Simulation summary

- MnO (Amm2): r2SCAN+U largest local moment 4.18 μB, saturation magnetic polarisation Js 0.00 T, energy of the lowest non-ferromagnetic order relative to the ferromagnetic state -141 meV per magnetic atom; vs experiment: MnO (Fm-3m): ordered moment = 4.79 μB (for Mn)
- Cs2UO4 (I4/mmm): PBE cell volume per atom 22 Å³/atom
- LaCd3Bi3 (Cm): r²SCAN net magnetization 0.0 μB per atom
- SrMgGe2O6 (C2/c): HSE06 formation energy per atom -2.3 eV atom⁻¹
- KCO (I4/mmm): r²SCAN formation energy per atom -0.9 eV atom⁻¹
- Sc3Nb2Si4 (P21/c): r²SCAN net magnetization 0.0 μB per atom
- orthorhombic perovskite NaNiF3: PBE formation energy per atom -2.2 eV atom⁻¹
- Ba3CaRu2O9 (P63/mmc): r²SCAN formation energy per atom -2.4 eV atom⁻¹
- YCoPH (P4/nmm): r²SCAN calculated density 5.72 g cm⁻³, cohesive energy of the solid 4.66 eV atom⁻¹, density of states at the Fermi level 0.37 per eV per atom
- SrSb2O6 (P63/mcm): DD-r2SCANH with spin-orbit coupling DD-r2SCANH minimum direct gap minus fundamental gap 0.38 eV
- Lu4O4NCl (P-3m1): PBE formation energy per atom -2.9 eV atom⁻¹
- Mn(SeO3)2 (P21/c): HSE06 theoretical minimum direct band gap 3.57 eV
- Ca3HgTl (I4/mcm): r²SCAN largest local moment 0.08 μB, saturation magnetic polarisation Js 0.02 T, magnitude of the spin polarization at the Fermi level 10 %
- Cu3Co3O8 (C2221): r²SCAN net magnetization 0.0 μB per atom
- PbLaO2(NO3) (Cm): HSE06 theoretical minimum direct band gap 3.43 eV
- Ba2In4Ga2S11 (P1): r2SCAN+rVV10 calculated density 4.24 g cm⁻³, energy relative to competing phases 53 meV atom⁻¹, cohesive energy of the solid 4.05 eV atom⁻¹